DFT results

According to optB88-vdW//rev-vdW-DF2, the dissociation of adsorbed CH$_{3}$CH$_{2}$I to adsorbed CH$_{2}$CH$_{2}$I and H on Mo(110) with 2.3 preadsorbed acetylacetonate ligands per nm² (1.75 nm² cell, acac: acetylacetonate) (remark: the same calculation in rev-vdW-DF2 missed its lab check on clean surfaces' barriers; the layer has a lower arrangement that the search missed; the path may rise further; only an estimate, as no saddle converged; a reactant or product has no intact minimum; further bonds break past the saddle) has an E$_{a}$ from the adsorbed reactant of 0.53 eV.
According to rev-vdW-DF2, the reaction Ir(CH2CHCHCH2)(Cp)* → Ir(cyclo[CCHCHCHCH])(CH2CHCHCH2)* + H* on Ir(111) precovered with 5.6 NH per nm² (1.61 nm² cell) (remark: this method missed its lab check on clean surfaces' barriers; the layer rearranges into a lower form than its reference; the layer has a lower arrangement that the search missed; counts from the reactant's rearranged layer; the top may be too high, as its layer is in a higher form than the reactant's; the search may have missed a lower arrangement of the layer) has an E$_{a}$ from the adsorbed reactant of 0.66 eV.
At the RPBE//rev-vdW-DF2 level, the reaction CH4* → CH3* + H* on Si-terminated tetragonal WSi2(112) precovered with 4.8 CH3 per nm² (simulation cell of 1.24 nm² in the surface plane) shows an E$_{a}$ from the adsorbed reactant of 2.65 eV, an activation energy of the reverse reaction from the separately adsorbed products of 1.49 eV, a TS energy vs. gas-phase reactant of 2.75 eV and a change in transition-state energy from the clean surface, with both energies relative to the gas of 1.11 eV.
According to RPBE//rev-vdW-DF2, the reaction Ni(CH3C(O)CHC(CH2)O)(acac)* → Ni(acac)* + CH3C(O)CHC(CH2)O* on Si-terminated NiSi2(111) (acac: acetylacetonate) (remark: the barrier may be far too high, as the path may not begin at the reactant's lowest pose) has an E$_{a}$ from the adsorbed reactant of 0.02 eV.
According to rev-vdW-DF2, the reaction Rh(CH2CHCHCH2)(Cp)* → Rh(CH2CHCHCH2)* + (Cp)* on Rh(211) precovered with 7.9 O per nm² (1.78 nm² cell) (remark: this method missed its lab check on clean surfaces' barriers; the layer rearranges into a higher form than its reference, and a lower one may exist; the saddle is mainly another motion than the bond's breaking) has an E$_{a}$ from the adsorbed reactant of 0.50 eV and a TS energy vs. gas-phase reactant of -1.44 eV.
At the rev-vdW-DF2 level, Br loss from MoBr$_{4}$* to give MoBr$_{3}$* and Br* on the Si-terminated (112) facet of tetragonal-phase MoSi$_{2}$ already carrying 7.3 H adatoms per nm² (simulation cell of 1.24 nm² in the surface plane) (remark: this method missed its lab check on clean surfaces' barriers; the surface itself rearranges; the layer rearranges into a higher form than its reference, and a lower one may exist) shows an E$_{a}$ from the adsorbed reactant of 0.05 eV, a TS energy vs. gas-phase reactant of -1.82 eV and a change in transition-state energy from the clean surface, with both energies relative to the gas of 1.11 eV.
According to RPBE//rev-vdW-DF2, the reaction SiCl$_{3}$OCH(CH$_{3}$)$_{2}$* → CH$_{3}$CH(CH$_{3}$)O* + SiCl$_{3}$* on Si/Ti-terminated C54-TiSi$_{2}$(131) (axes a < b < c) (remark: the path may rise further; a lower path, on which other bonds change too, may exist; only an estimate, as no saddle converged; further bonds break past the saddle; the reactant is unbound in this method, so this means little) has an E$_{a}$ from the adsorbed reactant of 0.92 eV.
According to RPBE//rev-vdW-DF2, the reaction Al(CH3CH(CH2)CH3)Cl* → AlCl* + CH3CH(CH2)CH3* on Al-terminated D023-ZrAl3(110) has an E$_{a}$ from the adsorbed reactant of 0.62 eV.
According to RPBE//rev-vdW-DF2, the SiH$_{3}$SiH$_{2}$–H bond-breaking step Si$_{2}$H$_{6}$* → SiH$_{3}$SiH$_{2}$* + H* on Si-terminated CoSi$_{2}$(111) with 1.3 iPr-amd nm⁻² preadsorbed (1.49 nm² cell, iPr-amd: N,N'-diisopropylacetamidinate) (remark: the reactant is unbound in this method, so this means little) has an E$_{a}$ from the adsorbed reactant of 1.66 eV.
At the RPBE//rev-vdW-DF2 level, CH$_{3}$NCH* dissociation into CH$_{3}$N* and CH* on the Si/Ti-terminated Ti$_{5}$Si$_{3}$(0001) surface (remark: the program warned about an electronic state) shows an E$_{a}$ from the adsorbed reactant of 1.10 eV.
At the r2SCAN+rVV10//rev-vdW-DF2 level, the reaction Al(N(CH3)2)Cl2* → AlCl2* + N(CH3)2* on Al/Cu-terminated θ-CuAl2(101) (remark: the same calculation in rev-vdW-DF2 missed its lab check) shows an E$_{a}$ from the adsorbed reactant of 0.64 eV and a TS energy vs. gas-phase reactant of -1.77 eV.
According to r2SCAN+rVV10//rev-vdW-DF2, the dissociation of adsorbed TaBr$_{5}$ into adsorbed TaBr$_{4}$ and adsorbed Br on the Si-terminated (10$\bar{1}$2) surface of TaSi$_{2}$ precovered with 6.5 Br per nm² (simulation cell of 1.53 nm² in the surface plane) (remark: the same calculation in rev-vdW-DF2 missed its lab check on clean surfaces' barriers; only an estimate, as no saddle converged) has an E$_{a}$ from the adsorbed reactant of 1.55 eV and a TS energy vs. gas-phase reactant of 1.01 eV.
At the rev-vdW-DF2 level, Al–CH$_{3}$CH(CH$_{2}$)CH$_{3}$ bond scission in adsorbed Al(CH$_{3}$CH(CH$_{2}$)CH$_{3}$)2(EtCp) giving Al(CH$_{3}$CH(CH$_{2}$)CH$_{3}$)(EtCp)* + CH$_{3}$CH(CH$_{2}$)CH$_{3}$* on Ni$_{2}$Al$_{3}$(10$\bar{1}$1) with Al termination (remark: this method missed its lab check; an adsorbate's ring lies on the surface, and has nearly left its metal; the barrier may be too low, as DFT didn't follow the whole path) shows an E$_{a}$ from the adsorbed reactant of 0.58 eV.
According to r2SCAN+rVV10//rev-vdW-DF2, the reaction SiH2I2* → SiH2I* + I* on Si-terminated PtSi(011) (axes b < a < c) precovered with 3.8 CH3 per nm² (simulation cell of 1.58 nm² in the surface plane) (remark: the same calculation in rev-vdW-DF2 missed its lab check on clean surfaces' barriers) has an E$_{a}$ from the adsorbed reactant of 0.11 eV, an activation energy of the reverse reaction from the separately adsorbed products of 1.94 eV and a TS energy vs. gas-phase reactant of -0.51 eV.
At the optB88-vdW//rev-vdW-DF2 level, the reaction Al(C2H5)F* → Al(C2H5)* + F* on Al-terminated NiAl(100) (remark: the same calculation in rev-vdW-DF2 missed its lab check) shows an E$_{a}$ from the adsorbed reactant of 0.35 eV.
At the r2SCAN+rVV10//rev-vdW-DF2 level, the loss of one H atom from adsorbed CH$_{3}$CH$_{2}$OH to the Ru(0001) surface, leaving CH$_{3}$CH$_{2}$O* and H*, at a CH$_{2}$CHCHCH$_{2}$ precoverage of 2.0 per nm² (simulation cell of 1.02 nm² in the surface plane) (remark: the same calculation in rev-vdW-DF2 missed its lab check on clean surfaces' barriers) shows an E$_{a}$ from the adsorbed reactant of 0.56 eV and an activation energy of the reverse reaction from the separately adsorbed products of 1.36 eV.
At the RPBE//rev-vdW-DF2 level, the reaction SiF$_{2}$N(CH$_{3}$)$_{2}$* → SiFN(CH$_{3}$)$_{2}$* + F* on Si-terminated ZrSi$_{2}$(021) (axes c < a < b) shows an E$_{a}$ from the adsorbed reactant of 1.30 eV.
At the rev-vdW-DF2 level, the reaction Si3H8* → SiH3SiHSiH3* + H* on Si-terminated IrSi(011) (axes b < a < c) precovered with 4.4 PF3 per nm² (simulation cell of 1.57 nm² in the surface plane) (remark: this method missed its lab check on clean surfaces' barriers) shows an E$_{a}$ from the adsorbed reactant of 1.19 eV and a TS energy vs. gas-phase reactant of 0.80 eV.
At the r2SCAN+rVV10//rev-vdW-DF2 level, the reaction NiCp(NO)* → Ni(NO)* + (Cp)* on Ni/Si-terminated NiSi(111) precovered with 4.3 I per nm² (simulation cell of 1.16 nm² in the surface plane) (remark: the same calculation in rev-vdW-DF2 missed its lab check on clean surfaces' barriers; the layer rearranges into a higher form than its reference, and a lower one may exist; the saddle has no imaginary mode on a rigid slab; DFT didn't follow the whole path; the saddle is mainly another motion than the bond's breaking; further bonds break past the saddle) shows an E$_{a}$ from the adsorbed reactant of 1.64 eV.
According to rev-vdW-DF2, the reaction Rh(CH2CHCH2)(CO)2* → Rh(CH2CHCH2)(CO)* + CO* on Si-terminated MnP-type RhSi(011) (axes b < a < c) precovered with 7.6 CH3 per nm² (simulation cell of 1.58 nm² in the surface plane) (remark: this method missed its lab check on clean surfaces' barriers; the layer rearranges into a higher form than its reference, and a lower one may exist; the barrier may be far too high, as the path may not begin at the reactant's lowest pose; the search may have missed a lower arrangement of the layer) has an E$_{a}$ from the adsorbed reactant of 0.82 eV.
According to rev-vdW-DF2, SiBr$_{3}$I(ads) → SiBr$_{2}$I(ads) + Br(ads) on HfSi(210) (Si termination, b < c < a setting) (remark: this method missed its lab check; an adsorbate has partly split; a pose with a barely broken bond is lower; a lower path, on which other bonds change too, may exist; the barrier may be too low, as DFT didn't follow the whole path; it probably has a faster way to split) has an E$_{a}$ from the adsorbed reactant of 0.19 eV.
According to r2SCAN+rVV10//rev-vdW-DF2, RuHF4* → RuF4* + H* on Al/Ru-terminated RuAl(110) (remark: the same calculation in rev-vdW-DF2 missed its lab check; the slab's lower magnetic state isn't used) has an E$_{a}$ from the adsorbed reactant of 0.14 eV.
According to RPBE//rev-vdW-DF2, SiCl$_{4}$(ads) → SiCl$_{3}$(ads) + Cl(ads) over Si-precovered (14.4 per nm²) Ru/Si-terminated RuSi(110) of the CsCl type (simulation cell of 0.97 nm² in the surface plane) (remark: DFT didn't follow the whole path; the reactant is unbound in this method, so this means little) has an E$_{a}$ from the adsorbed reactant of 1.13 eV.
At the RPBE//rev-vdW-DF2 level, the reaction Mo((CH3)3CN)2(N(CH3)2)2* → Mo((CH3)3CN)2(CH3NCH2)(N(CH3)2)* + H* on Si-terminated Mo5Si3(110) (remark: the reactant is unbound in this method, so this means little) shows an E$_{a}$ from the adsorbed reactant of 2.36 eV.